r2SCAN on r2SCAN+rVV10 geometries predicts that a surface Al atom (bonded to 5 O, and to O of the adsorbate; 3.4 Å below the adsorbate-free surface's top heavy atom) beside reacted OH (turned into H2O (with H from the slab, on Al)) on amorphous Al2O3 with 7.2 OH per nm² (coverage 0.90 per nm²) (remark: one small patch, and a learned potential made the glass; the surface is metastable, as it has a lower form; other products may be lower) has an Al Bader charge (ground state) of 2.52 e and a Bader charge on Al in the core-hole state, including the charge of the hole of 2.99 e.